Simulation summary

formula & symmetry & method & lowest optical-branch frequency at the BZ center (negative for an imaginary mode) [cm^-1] \\
\hline
1T-SnSe2 & P-3m1 & PBEsol+D3(BJ) & 134.0 \\